Calculated properties

At the r²SCAN+rVV10//rev-vdW-DF2 level, CHOH adsorbed on Mo(110) precovered with 2.3 (EtCp) per nm² (1.75 nm² cell) (remark: the same calculation in rev-vdW-DF2 missed its lab check on clean surfaces; an adsorbed state may be short-lived; the clean surface's cell may differ in width) shows a change in adsorption energy from the clean surface (positive if weaker) of 0.20 eV.
According to r²SCAN molecular dynamics, the recoil ejection of S from the surface of initially bare Cu(110), then modified (added S: 11.2 per nm²) (kick along the outward normal to the S atom, which has 4 S-Cu bonds to the surface and is outermost, 0.72 nm² cell at 0 K, one trajectory after a recoil of 6.542 eV) has a rise of the S (at 104.25 fs) of 3.53 Å.
According to r²SCAN+rVV10, the band of the Ir-C stretch of CH3 bonded to Al and Ir (one mode per cell) at the reacting site before the step Cl* + AlMe2* → AlMe2Cl (earlier: AlMe2Cl monomer dissociates at its bond to Cl) on bare Ir(111) surface (cell area 1.0 nm²) has a mean length of the stretching bonds of 2.169 Å and a Cartesian force constant between the bond's two atoms (along the bond) of 6.0 eV/Å².
At the PBEsol on r²SCAN geometries level, Be(Ta) in cubic tantalum metal (Ta) [Im3̄m] (remark: not checked against measurements) shows a solution energy (against bulk Be) of 1.08 eV.
According to binary-encounter-Bethe (BEB) theory on G0W0 levels//ωB97X-D3(BJ), gaseous CF3OO (name: trifluoromethylperoxyl radical) (remark: this method missed its lab check) has a peak total electron-impact ionization cross section of 7.66 Å².
According to PBE0-D3(BJ)/SMD//B3LYP-D4, H₃PO₄-mediated Zn–Te bond scission in the ZnTe model cluster Zn(OH)(H₂O)₂-TeH in water (with 3 extra explicit water molecules and 1 M etchant, route where the new group first attaches to the metal) (remark: this method missed its lab check; the change with temperature is unreliable; the metal has fewer neighbors than in many solids, so may react far more easily than its film; the metal may hold too few waters; ωB97M-V's barriers on metals are below measured ones) has a log10 of the Eyring rate per bond in s⁻¹ (80 °C, 1 mol/L of etchant) of 5.9 and a log10 of the Eyring rate per bond in s⁻¹ (160 °C, 1 mol/L of etchant) of 7.1.
According to r²SCAN, an O atom (bonded to 1 In, 1 Ga and 2 Zn; 2.72 Å from the defect) at an O vacancy with one H 2.5 Å away (charge +1; as H on metal; the missing O was bonded to 3 Ga; the metals nearest to the vacant site are Ga at 1.8 Å, Ga at 2.2 Å, Ga at 2.3 Å, Zn at 2.8 Å and Ga at 3.1 Å) in amorphous 1:4:1 indium-gallium-zinc oxide (remark: not checked against measurements; a learned potential made the glass; without the cell's charged background, about 0.2 eV higher per unit of positive charge; with the core hole its sign may differ) has an initial-state O 1s binding-energy shift (relative to its element's mean in the defect-free film) of -0.17 eV and an initial-state O 1s binding-energy shift (relative to the same atom without the defect) of -0.37 eV.
According to TASK on r²SCAN+rVV10 geometries, 2H-MoTe₂ (space group P63/mmc) with Br replacing 1.56% of the Te atoms (4.1×10²⁰ cm⁻³) (bulk van der Waals crystal, ordered neutral dopants, lattice fixed at undoped-host r2SCAN+rVV10 values, 3m site, without spin-orbit coupling) (remark: not checked against measurements; another form is close in energy, and other methods may prefer it) has a magnetic moment per dopant of 0.73 μB, a magnetic moment on Br of 0.01 μB and a magnetic moment on Br's neighbors of 0.82 μB.
At the PBEsol ΔSCF on HSE06 geometries level, a Ga atom (bonded to 3 O at 1.83 to 1.94 Å and 1 In at 2.64 Å; 2.3 Å from the defect's centre; 6.8 Å into the amorphous InGaZnO4 from the other interface) at an O vacancy with added 2 H (charge +2; 5.1 Å into the amorphous InGaZnO4 from the interface) in a stack of a-HfO₂-coated a-InGaZnO₄ (remark: atoms' shifts narrowly missed their lab check; one small model of the interface; includes a wider rearrangement of the stack; the passivant doesn't stay bonded at the defect) shows a core-level Ga 2p binding-energy shift (relative to the same atom without the defect) of 0.27 eV, an initial-state part of the Ga 2p shift (relative to the same atom without the defect) of 0.87 eV and a final-state (screening) part of the Ga 2p shift (relative to the same atom without the defect) of -0.60 eV.
At the r²SCAN on HSE06 geometries level, the (Si(Al)–Ga(Al)) defect complex in α-aluminium oxide [R3̄c] (charge 0, spin 1/2, about C3 symmetry, nucleus: Si with 6 O at 1.81 to 1.82 Å, part of the defect, 2.9 Å from the atom with the most spin) (remark: this charge is never the stable one; the isotropic part lacks core polarization) shows an isotropic ²⁹Si hyperfine coupling a of 2.83 MHz and an axial ²⁹Si hyperfine coupling b (A∥ = a + 2b) of -0.45 MHz.
According to r²SCAN, a Ga atom (neighbours O at 1.79, 1.83, 1.89 and 1.93 Å; nearest metal Zn at 3.16 Å; 2.5 Å from the defect) at interstitial H (charge +1; as a hydroxyl; nearest metals Ga at 2.5 Å, Zn at 2.6 Å, In at 3.0 Å, Zn at 3.0 Å and Zn at 3.1 Å) in amorphous 1:3:6 indium-gallium-zinc oxide (remark: not checked against measurements; a learned potential made the glass; without the cell's charged background, about 0.2 eV higher per unit of positive charge; with the core hole its sign may differ) has an initial-state Ga 1s binding-energy shift (relative to its element's mean in the defect-free film) of 0.37 eV and an initial-state Ga 1s binding-energy shift (relative to the same atom without the defect) of 0.48 eV.
According to optB88-vdW//rev-vdW-DF2, cyclo[C(CH)CHCHCHCH] in the adsorbed state on the (210) facet of HfSi terminated by silicon (Miller indices for b < c < a) (remark: the same calculation in rev-vdW-DF2 missed its lab check) has a formation energy (against CH4(g) and H2(g)) of 6.01 eV.